Computed values

According to r2SCAN, monoclinic GaAlO3 has a formation energy of -2.67 eV per atom.

According to HSE06, AgAlSnSe4 (I-4, No. 82) has a calculated band gap of 2.09 eV. Experimentally, AgAlSnSe4 (tetragonal) has a band gap of 1.85 eV.

At the AMSET without the carriers' screening of phonons (r2SCAN's bands fitted to HSE06's, with spin-orbit coupling) level, Mg2SeS (Pna21) (temperature: 600, bands: hse06, carriers: electrons, doping: 19) shows a mobility of electrons at 600 K by AMSET of 47 cm²/(V s), a mobility of electrons at 600 K by AMSET along the second-best axis of 47 cm²/(V s), a share of polar phonons in the pure crystal's scattering of electrons at 600 K of 93 %, a rate at which polar phonons scatter electrons in the pure crystal at 600 K of 138.1 per ps, a mobility with 10¹⁹ electrons per cm³ at 600 K by AMSET of 36 cm²/(V s) and a conductivity with 10¹⁹ electrons per cm³ at 600 K by AMSET of 57 S/cm.

According to r2SCAN+rVV10, Ni3Sb2Te2 (Cm, No. 8) has a spin polarisation of the current, negative for the minority spin of 0.00 %, a root-mean-square Fermi velocity of 5.50 10⁵ m/s, a lowest plasma frequency of any direction of 2.99 eV, a resistivity times mean free path of 15.7 10⁻¹⁶ Ω m², a resistivity times mean free path, along the best axis of 12.8 10⁻¹⁶ Ω m² and a resistivity times mean free path, along the worst axis of 28.8 10⁻¹⁶ Ω m².

According to r2SCAN, Ti6OF (P-31c) has a volume of 13.9 Å³ per atom.

According to r2SCAN+U with independent particles and r2SCAN+U's gap, Mg2MnWO6 (R3, No. 146) has a spread of the onset of absorption between polarisations of 0.00 eV, an electronic permittivity by independent particles of 4.86 and an absorption coefficient at 589 nm of 0.00 per μm.

According to Boltzmann equation in r2SCAN, Mo2O3 (R-3c, No. 167) has a share of the lattice thermal conductivity that is tunnelling between modes at 300 K by the Boltzmann equation in r2SCAN of 0.49 % and a mean width of the phonons, as a share of their frequency, at 300 K by the Boltzmann equation in r2SCAN of 0.47 %.

At the r2SCAN level, HfIrGe (Pnma) shows a density of 14.93 g/cm³, an energy above competing phases of -79 meV/atom, a cohesive energy of 6.68 eV/atom and a states at Fermi level of 0.58 per eV per atom.

At the PBEsol+DMFT at 600 K, paramagnetic, with an assumed rate for phonons level, Nb4N5 (I4/m) (double counting: following, bands: pbesol, kelvin: 600) (remark: with mostly assumed scattering) shows a paramagnet's resistivity at 600 K by DMFT of 32 μΩ cm and a paramagnet's Seebeck coefficient at 600 K by DMFT of 2.2 μV/K.

At the r2SCAN level, Y2ScN3 (P-3m1) shows a calculated band gap of 0.46 eV.

At the r2SCAN level, CsPbLaF6 (Imm2) shows a volume of 18.9 Å³ per atom.

According to phonons alone in PBEsol, with the spins held in order, at 300 K, MnNi6Zn (P4/mmm, No. 123) has a phonon-limited mean free path of electrons at 300 K of 19.9 nm and a phonon-limited resistivity at 300 K of 6.72 μΩ cm.

At the r2SCAN level, Ag2ZnIn2S5 (C2221) (temperature: 900, carriers: holes, doping: 19) shows a mobility of holes at 900 K by AMSET along the second-best axis of 2 cm²/(V s), a share of polar phonons in the pure crystal's scattering of holes at 900 K of 89 %, a rate at which polar phonons scatter holes in the pure crystal at 900 K of 360.9 per ps, a mobility with 10¹⁹ holes per cm³ at 900 K by AMSET of 1 cm²/(V s), a conductivity with 10¹⁹ holes per cm³ at 900 K by AMSET of 2 S/cm and a peak power factor with holes at 900 K by AMSET along the best axis of 7.1 μW/(cm K²).

At the r2SCAN level, TbCuSn2 (P4/nmm) shows a volume of 22.4 Å³ per atom.

According to r2SCAN, Mg3MoO6(11-20) surface (R-3, No. 148) has a surface energy of 1.04 J/m².

According to AMSET (on r2SCAN's bands), irarsite (IrAsS) (P213, No. 198) (wavelength: 405, thickness: 2000, diameter: 20, bias: 3, gap: HSE06, bands: semilocal) has a mobility of electrons in the photodiode of 211.0 cm²/(V s) and a mobility of holes in the photodiode of 187.2 cm²/(V s).

According to r2SCAN, UNiIr2 (P4/mmm, No. 123) has a volume of 15.6 Å³ per atom.

At the r2SCAN+rVV10 level, PbSn3 (P-4m2, No. 115) shows a ratio of the second-greatest to the greatest of the three principal plasma energies of 1, a share of sunlight that a flat surface absorbs of 53 %, a transmittance of daylight through a film 10 nm thick of 31 %, a plasmonic quality −ε1/ε2 at 1550 nm of 0.00, a reflectance at 1550 nm of 54 % and a contrast of the reflectance between polarisations at 1550 nm of 1 points.

According to r2SCAN, TiMoN2(10-12) surface (P63/mmc, No. 194) has a work function of 3.70 eV.

At the r2SCAN+U level, ZnMnTi2O6 (R3, No. 146) shows a largest atomic moment of 4.15 μB, a magnetisation of 0.00 T and a lead of parallel spins over the best other order of -2 meV per magnetic atom.

At the r2SCAN+rVV10 level, Cs2TiSe4 (C2/m, No. 12) shows a calculated band gap of 1.82 eV.

At the r2SCAN+rVV10 level, Zr3Ag4Zn2 (Cccm, No. 66) shows a mean linear thermal expansion at 300 K in the full quasi-harmonic approximation by r2SCAN of 13.8 10⁻⁶/K and a share of the positive part of the expansion at 300 K that modes with a negative Grüneisen parameter cancel, by r2SCAN of 0.00 %.

At the r2SCAN level, CaScBi (I4/mmm, No. 139) shows a mean ε2 of the transitions between bands from 800 to 2500 nm of 7.8, a mean absorption of a small sphere in water from 700 to 1350 nm of 6.2 μm² per μm³ and a mean absorption of a small sphere in water from 400 to 700 nm of 8.9 μm² per μm³.

At the r2SCAN, with independent particles level, ordered Sn0.25Ge0.75 (P-4m2, No. 115) shows a film's extinction coefficient k at 193 nm of 2.43 and a film's refractive index n at 193 nm of 0.80.